Computed values

rhombohedral YBi3Ru4O14 (No. 166)
functional: r2SCAN
Y 4d electron count per atom (filled states): 1.1
occupied Y 4d band centre relative to EF: -5.03 eV
Bi 6s electron count per atom (filled states): 1.8
occupied Bi 6s band centre relative to EF: -9.60 eV
Bi 6p electron count per atom (filled states): 1.3
occupied Bi 6p band centre relative to EF: -5.39 eV

rhombohedral PdPt3Ga4 (No. 146)
functional: r2SCAN
Ga 4p electron count per atom (filled states): 2.1
occupied Ga 4p band centre relative to EF: -4.52 eV